Simulation summary

ZrPtSi2 [Pmn21], (100) surface, 6.1 Å film by DFT (PBEsol) -> DOS near E_F (about ±0.2 eV) 0.505 states/eV per atom
Pd(001) surface [Fd-3m, No. 227], 8.4 Å film by DFT (PBEsol) (remark: doubtful) -> DOS near E_F (about ±0.2 eV) 1.962 states/eV per atom
δ-TiH2 [Fm-3m], (111) surface, 10.2 Å film by DFT (PBE) -> DOS near E_F (about ±0.2 eV) 0.748 states/eV per atom
NbMo2 [Fmmm, No. 69] by WC -> DOS near E_F (about ±0.2 eV) 0.536 states/eV per atom, average electron speed at the Fermi level 7.838 10⁵ m/s
Y2Sc2Si3(11-20) surface [P-6m2, No. 187], 7.1 Å film by DFT (PBE) -> DOS near E_F (about ±0.2 eV) 0.867 states/eV per atom
WC-type VN(11-20) surface, 9.5 Å film by revPBE -> DOS near E_F (about ±0.2 eV) 0.531 states/eV per atom
CoNiSi4 [R-3m, No. 166] by DFT-LDA -> DOS near E_F (about ±0.2 eV) 0.175 states/eV per atom
ordered NiGe0.5Si0.5(010) surface [Pmc2_1, No. 26], 17.0 Å film by DFT-LDA -> DOS near E_F (about ±0.2 eV) 0.427 states/eV per atom